Calculated properties

crystal & system & theory & a_iso(¹⁴N) [MHz] & ¹⁴N anisotropic hyperfine constant b (A∥ = a + 2b) [MHz] & quadrupolar coupling constant CQ for nitrogen-14 [MHz] & net spin within the atom's Voronoi cell [electrons] \\
\hline
AlN & B_Al-Zr_Al associate, charge 0, spin 1/2, about C1 symmetry, nucleus: N with 4 Al at 1.90 to 1.92 Å, 3.5 Å from the atom with the most spin & DD-PBE0 on HSE06 geometries & 6.78 & 0.48 & 0.41 & 0.023 \\